- strontium diazenide (SrN2) [I4/mmm]: DFT-r2SCAN net spin moment 0.0 μB per atom
- UPdP [P63/mmc]: DFT-PBE net spin moment 1.0 μB per atom
- NbTe4 [P4/mcc]: r2SCAN+rVV10 net spin moment 0.0 μB per atom
- Lu3TeS2Br3 [P21/m]: r2SCAN+D4 net spin moment 0.0 μB per atom
- FeV2O5 [P1]: r2SCAN+U (remark: the magnetic order is undecided) net spin moment 0.2 μB per atom
- Li2FeSnO4 [C2/c]: r2SCAN+U net spin moment 0.0 μB per atom
- ZrOSe [P3m1]: r2SCAN+D4 net spin moment 0.0 μB per atom
- Sr2TaN3 [Cmc21]: DFT-r2SCAN net spin moment 0.0 μB per atom
- Cu4TiSe4 [P-43m]: DFT-PBE net spin moment 0.0 μB per atom
- AgInSiTe4 [I-4]: DFT-r2SCAN net spin moment 0.0 μB per atom
- Ta4V8H5 [P-6m2]: DFT-r2SCAN net spin moment 0.0 μB per atom
- Sr4TiRu3O12 [P21/c]: DFT-r2SCAN net spin moment 0.3 μB per atom
- ThZrMn4 [Cmc21]: DFT-r2SCAN net spin moment 1.0 μB per atom
- La3Os2N6 [I4/mmm]: DFT-r2SCAN net spin moment 0.0 μB per atom
- TiCu4Be [P-6m2]: DFT-r2SCAN net spin moment 0.0 μB per atom
- BiSbS2F2 [Cmc21]: DFT-r2SCAN net spin moment 0.0 μB per atom